{"compound": "ferroelectric orthorhombic HfO2", "system": "Y-Ta pair (Y_{Hf}–Ta_{Hf}), charge -1, spin 1/2, about C1 symmetry, nucleus: Hf with 7 O at 2.04 to 2.24 Å, 3.47 Å from the atom with the most spin", "method": "HSE06", "remark": "hardly checked against measurements for such a metal; the electron may be partly the host's own; the isotropic part lacks core polarization", "principal component of A(¹⁷⁷Hf) with the smallest absolute value [MHz]": 9.83, "principal component of A(¹⁷⁷Hf) with the second-largest magnitude [MHz]": 10.6, "hafnium-177 hyperfine interaction tensor eigenvalue farthest from zero [MHz]": 11.0}